Computed values

[mBEEF] ordered Ge0.375Sn0.375Si0.25 in Cm (remark: doubtful: it includes the strain energy of another functional's geometry): ΔE_f = 0.1 eV atom⁻¹
[r2SCAN] Pt7Ni5 in P2/m: D(E) averaged from about 0.4 eV below to about 0.4 eV above E_F = 1.024 states/eV per atom, degree of spin polarisation around E_F = -48.52 %, highest spin moment of any atom = 1.001 μ_B
[TM] Y3Sc2InN6 in C2/m (remark: doubtful: it includes the strain energy of another functional's geometry): ΔE_f = -1.5 eV atom⁻¹
[TPSSh] K2TlCl3 in Immm, neutral Tl-on-K antisite, 30-atom cell: computed widest DOS gap near the Fermi level E_F = 4.696 eV, computed gap between the highest occupied and lowest unoccupied levels = 4.696 eV
[SevenNet-l3i5 (machine-learned potential)] Ca2CuAl3 in P63/mmc: isotropic shear modulus μ (Hill approximation) = 26.08 GPa, E_Hill = 68.08 GPa, c11 = 92.23 GPa, c12 = 41.85 GPa, c13 = 39.36 GPa, c33 = 98.08 GPa
[PBEsol] AgHg2InSe4 in I-42m, neutral In-site vacancy (V_{In}), 32-atom cell: average nearest-neighbor outward relaxation at the defect site = -0.231 Å, largest atomic shift in the host crystal = 0.240 Å
[PBEsol] Na2Mn3Cl8 in R-3m, F substitutional on Cl (F_{Cl}) (3-fold site), 1 in 16: cell spin magnetic moment = 30 μ_B
[PBEsol] bismuth trifluoride (110) surface in Cmcm, 13.7 Å film: valence band maximum below the vacuum level = 7.5 eV